DFT results

r²SCAN+rVV10 gives amorphous In74Zn26 oxide (remark: a learned potential made the glass) a density ρ of 6.607 g/cm^3, a Young's modulus (Y) of 103 GPa, a mean number of nearest neighbours around a cation of 5.24, an average distance between bonded atoms of 2.125 Å and a formation energy per atom of -1.72 eV per atom.
DFT-r2SCAN gives Si₀.₄₁Zr₀.₂₄Al₀.₁₈La₀.₁₇O₁.₈₂₅ glass (remark: a learned potential made the glass) a static relative permittivity εr of 11.4.
a learned potential gives amorphous As24Sb23Ge11.5Te26.1S15.4 a density ρ of 5.085 g/cm^3, a total atomic number density of 33.06 atoms/nm³ and an average CN of 2.891.
DFT-r2SCAN gives Si₀.₅₉Sr₀.₂₃Al₀.₁₈O₁.₆₈ glass (remark: a learned potential made the glass) a static relative permittivity εr of 6.50.
r²SCAN+rVV10 gives Ti₀.₆₁Nb₀.₁₆Ta₀.₀₅Te₀.₁₈O₂.₁₀₅ glass (remark: a learned potential made the glass) a density ρ of 4.602 g/cm^3, a Young's modulus (Y) of 95.3 GPa, a mean number of nearest neighbours around a cation of 5.36, an average distance between bonded atoms of 1.944 Å and a formation energy per atom of -2.82 eV per atom.
DFT-r2SCAN gives amorphous Zr93Lu7 oxide (remark: a learned potential made the glass) a static relative permittivity εr of 25.6.
r²SCAN with HSE06's shift predicts that In₀.₇₉Mg₀.₂₁O₁.₃₉₅ glass (remark: a learned potential made the glass) has a refractive index at 633 nm of 2.087.
r²SCAN+rVV10 gives Al₀.₈₃Si₀.₁₇O₁.₅₈₅ glass (remark: a learned potential made the glass) a density ρ of 3.049 g/cm^3, a Young's modulus (Y) of 139 GPa, a mean number of nearest neighbours around a cation of 4.51, an average distance between bonded atoms of 1.782 Å and a formation energy per atom of -3.16 eV per atom.
DFT-r2SCAN predicts that Zr₀.₆₉Nb₀.₂₁Ge₀.₀₅Te₀.₀₅O₂.₁₀₅ glass (remark: a learned potential made the glass) has a static relative permittivity εr of 21.9.
DFT-r2SCAN gives non-crystalline Co₄₉Fe₂₄Ta₂₀Y₇ (remark: a learned potential made the glass) a density ρ of 10.19 g/cm^3, a mean coordination number (MCN) of 12.4, an average distance between bonded atoms of 2.689 Å and a formation energy per atom of 0.0654 eV per atom.
r²SCAN+rVV10 gives C₆₈H₁₃O₆Si₁₃ glass (2.503 g/cm3) (remark: a learned potential made the glass) a Young's modulus (Y) of 239 GPa, a mean coordination number (MCN) of 3.37, an average distance between bonded atoms of 1.601 Å, a formation energy per atom of 0.146 eV per atom and a pressure P of 5.0 GPa.
a learned potential predicts that As₁₃Sb₁₈Se₁₂.₄Te₅₆.₆ glass has a density ρ of 5.664 g/cm^3, a total atomic number density of 30.01 atoms/nm³ and an average CN of 2.751.
r²SCAN+rVV10 predicts that amorphous Al46Zr30Si15Hf9 oxide (remark: a learned potential made the glass) has a density ρ of 4.497 g/cm^3, a Young's modulus (Y) of 134 GPa, a mean number of nearest neighbours around a cation of 5.20, an average distance between bonded atoms of 1.944 Å and a formation energy per atom of -3.35 eV per atom.
r²SCAN with HSE06's shift predicts that Ge₂₂S₉Te₆₉ glass (remark: a learned potential made the glass) has a refractive index at 1550 nm of 4.143.
a learned potential gives amorphous Si12Sb11Se77 a density ρ of 4.096 g/cm^3 and a total atomic number density of 31.80 atoms/nm³.
r²SCAN with HSE06's shift predicts that Ge₁₇Se₄₁Si₄₂ glass (remark: a learned potential made the glass; this method failed a lab check: Tauc gap, between like materials) has a calculated E_Tauc of 1.27 eV.
DFT-r2SCAN gives non-crystalline B₁₂Fe₈₈ (remark: a learned potential made the glass) a density ρ of 7.460 g/cm^3, a mean coordination number (MCN) of 12.3, an average distance between bonded atoms of 2.516 Å and a formation energy per atom of 0.0919 eV per atom.
DFT-r2SCAN gives Sn₀.₅₄Mg₀.₂₅Hf₀.₁₆In₀.₀₅O₁.₇₂₅ glass (remark: a learned potential made the glass) a static relative permittivity εr of 14.4.
DFT-r2SCAN predicts that Al₀.₃₉Ba₀.₂₅Zr₀.₂Si₀.₁₆O₁.₅₅₅ glass (remark: a learned potential made the glass) has a static relative permittivity εr of 13.4.
r²SCAN with HSE06's shift predicts that HfZrLaOxNy glass (Hf:Zr:La = 65:26:9, O:N = 85:15) (remark: a learned potential made the glass) has a calculated E_Tauc of 3.90 eV and a refractive index at 633 nm of 2.244.
DFT-r2SCAN predicts that Ta₀.₅₈Al₀.₃₁Ti₀.₁₁O₂.₁₃₅ glass (remark: a learned potential made the glass) has a static relative permittivity εr of 14.7.
r²SCAN with HSE06's shift gives Si₀.₅₄N₀.₄₆ glass (2.782 g/cm3) (remark: a learned potential made the glass; this method failed a lab check: refractive index) a refractive index at 633 nm of 2.824.
r²SCAN+rVV10 predicts that Ge₄₀S₃₆Se₂₄ glass (remark: a learned potential made the glass) has a density ρ of 3.701 g/cm^3, a Young's modulus (Y) of 23.7 GPa, a mean coordination number (MCN) of 2.78, an average distance between bonded atoms of 2.331 Å and a formation energy per atom of -0.215 eV per atom.
r²SCAN with HSE06's shift predicts that amorphous Ta48La30Y13Si9 oxide (remark: a learned potential made the glass) has a calculated E_Tauc of 5.08 eV and a refractive index at 633 nm of 2.033.